Within DFT (r2SCAN), ZnZrNb2O8 (P2) is found to have an index of refraction for b-polarized light of 2.186, a refractive index with the optical electric field at polar angle 54° from the z-axis and azimuthal angle 180° from the x-axis of 2.273 and a refractive index with the optical electric field at polar angle 36° from the z-axis and azimuthal angle 0° from the x-axis of 2.332.